First-principles data

FeRhS4 in P21/c, no. 14, (001) surface, 11.0 Å film
functional: r²SCAN
γ_surf: 0.5 J m⁻²

Fr2Te3 in Cmc21, no. 36, (110) surface, 20.8 Å film
functional: rMS-RPBEl
remark: doubtful: it includes the strain energy of another functional's geometry
γ_surf: 0.0 J m⁻²

Zr2Ta3Ge4 in P21/c, no. 14, (010) surface, 3.5 Å film
functional: r²SCAN
γ_surf: 2.2 J m⁻²

Sc3PTe in P21/m, no. 11, (010) surface, 5.8 Å film
functional: TM
remark: doubtful: it includes the strain energy of another functional's geometry
γ_surf: 1.4 J m⁻²

LiMoOsAl in F-43m, no. 216, (110) surface, 10.6 Å film
functional: HSEsol
remark: doubtful: it includes the strain energy of another functional's geometry
γ_surf: 2.8 J m⁻²

RbVCl6 in C2/m, no. 12, (010) surface, 6.9 Å film
functional: PET-OMat-S (machine-learned potential)
γ_surf: 0.0 J m⁻²

Tl2WBr6 in I4/m, no. 87, (101) surface, 11.7 Å film
functional: BEEF-vdW
remark: doubtful: it includes the strain energy of another functional's geometry
γ_surf: 0.1 J m⁻²

CdO in P63/mmc, no. 194, (10-11) surface, 8.2 Å film
functional: HSE
γ_surf: 0.9 J m⁻²
lab value: CdO (Fm-3m): mean surface energy = 0.5 J/m² (rough surface enthalpy from heat of dissolution of powder, heat of solution calorimetry)

Y2PTe in P63/mmc, (11-20) surface, 8.1 Å film
functional: PET-OMat-S (machine-learned potential)
γ_surf: 1.1 J m⁻²

SrNiGe2 in Cmcm, no. 63, (001) surface, 6.3 Å film
functional: N12
remark: doubtful: it includes the strain energy of another functional's geometry
γ_surf: 1.0 J m⁻²

LaSeO3F in P21/m, no. 11, (001) surface, 6.7 Å film
functional: HSE
γ_surf: 0.4 J m⁻²

Hf4S in P2/c, (001) surface, 8.6 Å film
functional: LDA
remark: doubtful: it includes the strain energy of another functional's geometry
γ_surf: 2.2 J m⁻²

LaScNi2Ga2 in P-3m1, (10-10) surface, 14.7 Å film
functional: PET-OMat-S (machine-learned potential)
remark: doubtful: the cells may differ in a second way, such as a distortion that only some of them made, so their differences needn't come from the stated change
γ_surf: 1.3 J m⁻²

Sc2Rh6B in Fm-3m, no. 225, (111) surface, 13.7 Å film
functional: HSEsol
remark: doubtful: it includes the strain energy of another functional's geometry
γ_surf: 2.5 J m⁻²

NiAgCu5 in R3m, no. 160, (11-20) surface, 3.9 Å film
functional: r2SCAN+rVV10
remark: doubtful: it includes the strain energy of another functional's geometry
γ_surf: 1.9 J m⁻²

InGeTe3 in P21/m, no. 11, (010) surface, 8.5 Å film
functional: WC
remark: doubtful: it includes the strain energy of another functional's geometry
γ_surf: 0.4 J m⁻²